First-principles data

With RPBE on rescaled r2SCAN geometries, we obtain for the H-O pair (interstitial H and O off-centre on a vacant Ir site) in iridium in Fm-3m (108-site supercell, H–O distance 2.13 Å, no shared host neighbors, H coordinated by 2 Ir and O by 3 Ir) (remark: not checked against measurements; may include binding to the vacancy beside O) a binding energy (positive for attraction) of 0.694 eV.
Calculations on polar orthorhombic (Pca21) Hf0.5Zr0.5O2 with Ti on 25% of the cation sites (fully relaxed Hf12Zr12Ti8O64 supercell, one special quasi-random structure) with DFT-PBEsol yield a one third of the trace of the static dielectric tensor at fixed strain of 33.9, a static dielectric constant along the long a axis at fixed strain of 27.7, a b-axis static k value at fixed strain of 39.4 and a static dielectric constant along the polar c axis at fixed strain of 34.4.
Calculations on a Zn atom (bonded to 4 O; 3.05 Å from the defect) at an O vacancy (charge +2; the missing O was bonded to 1 In and 3 Zn; nearest metals Zn at 1.9 Å, In at 2.6 Å, Zn at 2.7 Å, Zn at 2.7 Å and Zn at 3.1 Å) in amorphous indium-zinc oxide (1:3 In:Zn) with LAK on r2SCAN geometries (remark: such values missed their lab check; a learned potential made the glass) yield a zinc-67 quadrupolar coupling C_Q of 37.0 MHz.
Calculations on the NH3* + O* → NH2* + OH* step on the (111) surface of Cu with optB88-vdW//rev-vdW-DF2 (remark: the same calculation in rev-vdW-DF2 missed its lab check; a lower minimum lies just before the saddle) yield a barrier height from the separately adsorbed reactants of 0.50 eV.
With HISS, we obtain for the F_O defect in melt-quenched amorphous InGaZnO4 (quench rate: 270 K/ps) (O site originally coordinated by Ga (1.89 Å) and three Zn (2.04, 2.04, 2.10 Å), EF at the CBM, referenced to ½F2 and ½O2) (remark: a learned potential made the glass; not checked against measurements; one site in one model; may include the glass's own relaxation) an E^f (q = +1) of -0.86 eV.
With DFT-r2SCAN, we obtain for a Ga atom (bonded to 5 O at 1.90 to 2.05 Å) in amorphous phase of In-Ga-Zn-O with 1:3:2 cation stoichiometry (melt-quench model no. 1, without defects) (remark: such values missed their lab check; a learned potential made the glass) a ⁷¹Ga quadrupolar coupling constant C_Q of 18.4 MHz and an electric field gradient asymmetry parameter of 0.34.
Calculations on SrZn5 in P6/mmm (DFT-r2SCAN optimised crystal structure) with LAK yield a ballistic conductance per unit area across the (0001) plane of 0.562 ×10¹⁵ S/m², a ballistic conductance per unit area across the (10-10) plane of 0.532 ×10¹⁵ S/m², a ballistic conductance per unit area across the (11-20) plane of 0.560 ×10¹⁵ S/m² and a ballistic conductance per unit area across the (10-11) plane of 0.630 ×10¹⁵ S/m².
With DFT (LDA), we obtain for Ti-doped m-HfO2 (P21/c), 12.5 cat% Ti (in-plane cell vectors of the polar phase's (001) plane scaled by 0% biaxial strain, own orientation of lowest energy, one special quasi-random Hf28Ti4O64 cell) (remark: not checked against measurements) a one third of the trace of the static dielectric tensor at fixed strain of 19.7, an out-of-plane static permittivity at fixed strain, long axis along the film normal and twofold axis in plane of 15.7, a mean high-frequency relative permittivity of 5.31, a lowest principal static κ at fixed strain of 15.3, an ε2^S (static, ε1^S ≤ ε2^S ≤ ε3^S, principal values) of 21.4 and a highest principal static relative permittivity at constant strain of 22.3.
With r2SCAN+rVV10, we obtain for P42/nmc-phase Hf0.5Zr0.5O2 whose cation sites are 18.8% Dy and whose O sites are 4.69% vacant, the vacancies compensating the dopant (fully relaxed Hf13Zr13Dy6O61 supercell, one special quasi-random structure) (remark: the tetragonal cell is distorted, and is tetragonal only on average; nearer to cubic than to tetragonal) an effective coordination number of dysprosium of 7.3, an average first-shell bond length of Dy of 2.333 angstrom, an effective coordination number of hafnium of 6.8, an average first-shell bond length of Hf of 2.136 angstrom, an effective coordination number of zirconium of 6.8 and an average first-shell bond length of Zr of 2.156 angstrom.
Calculations on a vacuum-separated HfO2 (111) slab containing 3 cation planes and constructed from the non-centrosymmetric orthorhombic structure (space group Pca2_1) (spontaneous polarization along c, positive termination gains 1 F⁻ and negative termination has 1 O swapped for F, both per 45 Å²) with r2SCAN+rVV10 (remark: not checked against measurements) yield an effective co-ordination number of cation layer 1, counting inwards from the face with positive bound polarisation charge of 5.9, an effective co-ordination number of cation layer 2, counting inwards from the face with positive bound polarisation charge of 6.8 and an effective co-ordination number of cation layer 3, counting inwards from the face with positive bound polarisation charge of 5.9.
With scalar-relativistic r2SCAN, we obtain for an isolated neutral Fe–Hf atom pair (positive sign corresponds to δ+ on Hf, lowest electronic state obtained) an electric dipole moment at an internuclear distance of 0.3 Å of -0.81 D, an electric dipole moment at an internuclear distance of 0.35 Å of 0.80 D, an electric dipole moment at an internuclear distance of 0.4 Å of -0.15 D, an electric dipole moment at an internuclear distance of 0.45 Å of -1.45 D, an electric dipole moment at an internuclear distance of 0.5 Å of -0.78 D and an electric dipole moment at an internuclear distance of 0.6 Å of 0.34 D.
With r2SCAN+rVV10 with PBEsol's Born charges and ε∞, we obtain for oxygen-deficient Y-doped rutile TiO2 (2 Ti-site Y and 1 O vacancy in 8 f.u.) (single-domain (101) thin film coherent with RuO2, at 0 K and constant strain, energetically preferred among sampled configurations, P1 structure, axes of the rutile parent cell) (remark: this method missed its lab check; the rutile cell is partly reconstructed; the cell is polar, so this may be a frozen ferroelectric's response; undoped rutile TiO2 comes out much too soft) a through-thickness large-signal dielectric constant κ for a ±1 MV/cm field swing of 45.1, an out-of-plane polarization change ΔP⊥ under a field of 1 MV/cm applied in the stiffer sense of 3.85 μC/cm² and an energy-storage density W at 1 MV/cm normal to the film in the stiffer sense of 1.92 J/cm³.
Calculations on Al0.67Sc0.33N in the flat-layer P6_3/mmc-type hexagonal structure (planarity imposed), 16.7% of cation sites occupied by B (fully relaxed Al24Sc16B8N48 supercell, one special quasi-random structure) with r2SCAN+rVV10 (remark: not checked against measurements) yield an a-axis lattice constant of 3.292 angstrom and a c lattice parameter of 4.618 angstrom.
Calculations on the reaction C6H18NSi2* + H2O → SiMe3(NHSiMe3) + OH* at a full inhibitor layer of hexamethyldisilazane (bound by SiMe3(NHSiMe3) → Si2C6H18N* + ½ H2; 1.9 per nm²) on Ru(0001) (clean surface) (1.57 nm² supercell, gas pressure 10 Pa) with transition-state theory on optB88-vdW//r2SCAN+rVV10 (remark: r2SCAN+rVV10 missed its lab check on layers' densities and losses; the loss may only thin the layer) yield a log₁₀ of the net reaction rate per surface site (s⁻¹) at 150 °C, side reactions ignored of -2.1, a log₁₀ of the net reaction rate per surface site (s⁻¹) at 250 °C, side reactions ignored of -1.5, a log₁₀ of the net reaction rate per surface site (s⁻¹) at 350 °C, side reactions ignored of -1.0 and a log₁₀ of the net reaction rate per surface site (s⁻¹) at 450 °C, side reactions ignored of -0.7.
Calculations on Pb on Si's site in β-Si3N4 in P63/m (in its lowest form at each charge) with DFT-HSE06 (remark: not checked against measurements) yield a relaxation volume of the defect with charge 0 of 14.5 Å^3, a formation energy sensitivity to equibiaxial tensile strain in the (001) plane for the defect with charge 0, ∂E_form/∂ε of -347 meV/%, a rate of change of the formation energy with uniaxial-stress tensile strain along [100], q = 0, lowest value over orientations of -122 meV/% and a highest slope of formation energy vs. tensile strain among defect orientations, uniaxial stress along [100], charge 0 of -72 meV/%.
Calculations on aqueous-phase [Zr(C2O4)(H2O)6]2+ (dodecahedral, singlet, ligand bound by 2 carboxyl O; ligand, in any protonation state: oxalate) with B3LYP-D4/C-PCM with no outer waters yield a r(O–H) for the most positive H of 0.972 angstrom, a vibrational ZPE of 462.1 kJ/mol and a zirconium coordination number (CN) of 8.
With r2SCAN+rVV10, we obtain for the reaction Si3H8(g) + H* → SiH3* + Si2H6(g) (exchange with a surface group; the molecule's Si atom gives one of its own H atoms to the leaving group, and takes the surface's) at a surface Ge atom on H-terminated Ge(001)-(2×1) (periodic surface cell, 2.56 nm²) (remark: not checked against measurements; a higher saddle may lie on the way) a barrier height referenced to the adsorbed state of 1.89 eV, an apparent barrier referenced to separated reactants of 1.43 eV, an energy barrier of the reverse surface reaction, from adsorbed products of 2.05 eV and a max(Ej − Ei) over all states i and later states j of the reaction path, including the desorbed state of 1.89 eV.
Calculations on S trapped at a vacancy of Si in TiSi2 in Fddd (S next to 5 Ti and 7 Si, including the vacancy's formation, S taken from H2S with release of H2, removed Si referred to the pure element) with PBEsol on rescaled r2SCAN geometries (remark: not checked against measurements) yield a heat of solution without zero-point correction of -0.08 eV and a solution energy including r2SCAN zero-point energy of -0.17 eV.
Calculations on an isolated neutral Ga–Rh atom pair (lab energies for Rh on stationary Ga, classical scattering off the repulsive wall of the lowest electronic state found) with scalar-relativistic r2SCAN (remark: not checked against measurements) yield a stopping cross section due to elastic nuclear collisions at 248 eV of 506 eV Å², a stopping cross section due to elastic nuclear collisions at 743 eV of 966 eV Å², a stopping cross section due to elastic nuclear collisions at 2476 eV of 1750 eV Å² and a stopping cross section due to elastic nuclear collisions at 7428 eV of 2850 eV Å².
Calculations on the model's 4 Mo atoms bonded to ten Mo and one Al in the electrode in a stack of Mo(110)/a-Al2O3/Mo(110) with PBEsol on r2SCAN geometries (remark: atoms' shifts narrowly missed their lab check; one small model of the interface; the stack has a lower, rebuilt form) yield a mean ΔEB(Mo 3d) (initial state, relative to the electrode-interior mean) of -0.28 eV, a minimum initial-state Mo 3d core-level shift relative to the mean line inside the electrode of -0.51 eV and a maximum initial-state Mo 3d core-level shift relative to the mean line inside the electrode of -0.15 eV.
Calculations on a vacuum-separated ZrO2 (001) slab containing 6 cation planes and constructed from the non-centrosymmetric orthorhombic structure (space group Pca2_1) (c as the polar axis, each termination takes up 1 NH3 per cell of area 27 Å², terminations named for their as-cleaved polarity) with HSE06 on r2SCAN+rVV10 geometries (remark: not checked against measurements; the film left that phase as it relaxed, and what it became depends on the search; rough, as the bare film leaves this phase) yield a binding energy per adsorbed NH3 relative to the pristine film (negative for favorable binding) of -1.155 eV.
Calculations on a surface Si atom (bonded to 3 Si, and to Cl of the adsorbate; 1.6 Å below the adsorbate-free surface's top heavy atom) beside reacted BCl3 (split into BCl2HO (with OH from the slab, with no bond to the surface) and Cl (on Si)) on silicon (100) surface (2×1) whose dimers each carry one hydrogen atom and one OH group, with all the groups on the same side of the row (adsorbate coverage of 0.85 per nm²) with r2SCAN on r2SCAN+rVV10 geometries (remark: other products may be lower) yield a Si Bader charge (ground state) of 0.53 e and a final-state partial charge on Si from Bader analysis, including the charge of the core hole of -0.56 e.
With ωB97X-D3(BJ), we obtain for the transition-state structure for vapor-phase formation of W(OSiH2OSiH2Cl)Cl4 from WCl5 and cyclo-(OSiH2OSiH2) (doublet path; second reactant: a molecular model of a siloxane ring of two Si; surface modeled: silica) a modulus of the imaginary frequency ω‡ of 162 1/cm, a Σq_Hirshfeld (atoms of reactant 1) of -0.04 e and an integrated spin density on the atoms of reactant 1 of 0.99.
With r2SCAN+rVV10 on rev-vdW-DF2 geometries, we obtain for one Nb atom on free-standing monolayer 1H-TaS2 with one Ta vacancy (remark: this method missed its lab check; noisy, as this method makes the sheet falsely magnetic) an Eb at the lowest-energy site, relative to the free atom (positive = bound) of 12.75 eV and a relative energy of the deepest site (zero: adatom on pristine sheet) of -6.82 eV.
Calculations on the second intermediate in the aqueous cleavage of the Si-O bond of SiF3-OSiF3 (a cluster model of SiO2) by acid hydrolysis with H3O⁺ (3 further explicit waters, etchant at 1 mol/L, associative path; at this point: adduct) with B3LYP-D4/C-PCM yield a distance between the central Si and the leaving O of 1.670 angstrom.
With r2SCAN + spin-orbit coupling + Boltzmann transport with a constant mean free path, we obtain for YZnSn2 in P4/nmm (DFT-r2SCAN optimised crystal structure) (remark: the same calculation in r2SCAN missed its lab check) a normal Hall coefficient at 295 K (low field along a, negative for n-type conduction) of 3.64 ×10⁻¹⁰ m³/C, a low-field ordinary RH (295 K, H ∥ c) of 1.98 ×10⁻¹⁰ m³/C and a 295 K ordinary Hall coeff. (low field, avg. over directions, − for electrons, + for holes) of 3.08 ×10⁻¹⁰ m³/C.
With r2SCAN on r2SCAN+rVV10 geometries, we obtain for Y in place of Hf paired with a vacancy of O at the head-to-tail 90° domain wall on (011) in polar orthorhombic (Pca21) Hf0.5Zr0.5O2 (a twin that exchanges b and c, by the operation (a,c,b), cations ordered in planes that alternate along a, charge +1, defect at (0, 0, 0) and (0.25, -0.25, -0.25) of the non-polar parent's cell, 3-fold O site, one defect per 75 Å² of wall) (remark: not checked against measurements; the periodic cell distorts the wall's potential step; the wall slides freely from some places; uncorrected for its images' field, which can attract the wall) a defect–domain-wall binding energy (positive = attractive) of 0.586 eV.
With ωB97M-V//ωB97X-D3(BJ), we obtain for the gas-phase dissociative ionization e⁻ + MoO2Cl2(py) → MoO2Cl(py) + Cl⁺ + 2 e⁻ (py: pyridine) (remark: not checked against measurements) a thermochemical threshold Eth(0 K) of 16.15 eV.
With r2SCAN-D4/SMD//B3LYP-D4, we obtain for the aqueous cleavage of the Si-C bond of SiF3-CH3 (a cluster model of a low-k organosilicate) by F⁻ with NH4⁺ (3 further explicit waters, etchant at 1 mol/L, its parts already together, an alternative to the lowest path found, associative path) (remark: this method missed its lab check) a largest free energy barrier at 25 °C measured from the reactants or any preceding minimum of 118.6 kJ/mol.
With ωB97M-V//ωB97X-D3(BJ), we obtain for the gas-phase dissociative ionization e⁻ + SnCl4(NHMe2) → SnCl4⁺ + HNMe2 + 2 e⁻ (remark: not checked against measurements) a thermochemical threshold Eth(0 K) of 12.11 eV.
With r2SCAN+rVV10, we obtain for the etch step (*O)SiF3 + HF(g) + NH3(g) → *OH + NH3(g) + SiF4(g) (HF breaking the last Si-O back bond, with NH3 as the proton's relay; once the site has reacted with 1 HF) on a-SiO2 with F at an areal density of 4.1 × 10¹⁴ cm⁻² (scission of the 1.61 Å bond at the Si with starting bonds Si-F 1.56, 1.57, 1.57 Å and Si-O 1.61 Å, in-plane cell area 1.45 nm²) (remark: not checked against measurements; one patch of a glass that a learned potential made; one site of one small amorphous model; the surface is metastable, as it has a lower form) a ΔE (separated reactants → separated products) of -0.20 eV, an energy of reaction for the most favourable site examined, with reactants and products at infinite separation of -0.27 eV, a reaction energy before product desorption (relative to isolated reactants) of -1.38 eV and a ΔE for desorbing both volatile reaction products of 1.18 eV.
Calculations on Pca2₁ HfO2 with 6.25% La on cation sites, compensated by vacancies on 1.56% of O sites ((001)-oriented film, ε = +2% (biaxial), one Hf30La2O63 special quasirandom structure, monodomain, x1 along the long cell axis, x3 along P referenced to fluorite) with DFT (LDA) (remark: not checked against measurements) yield a d33,f along the film normal of -6.08 pm/V.